First-principles data

RbAg2YCl6 (R3, #146); r2SCAN+rVV10; field gradient Vzz (Rb): 2.96 ×10²¹ V/m²; field gradient's asymmetry (Rb): 0.00; quadrupole coupling size (Rb): 9.56 MHz; highest NQR line (Rb): 4.78 MHz; field gradient Vzz (Y): -0.65 ×10²¹ V/m²; field gradient's asymmetry (Y): 0.00
Sc3PdPt2Ga3 (P-62m, #189); r2SCAN; electrons per atom (filled shells, Ga 4s): 1.2; band centre from the Fermi level (filled shells, Ga 4s): -6.64 eV; electrons per atom (filled shells, Ga 4p): 2.4; band centre from the Fermi level (filled shells, Ga 4p): -2.81 eV
Mg4AgGa5 (P4/mmm, #123); r2SCAN; interband ε2 (3 eV): 11; interband ε2 (5 eV): 2.5
La5Co3 (P-1, #2); r2SCAN; log moment slope with log volume: 2.16; hydrostatic bulk modulus: 36.8 GPa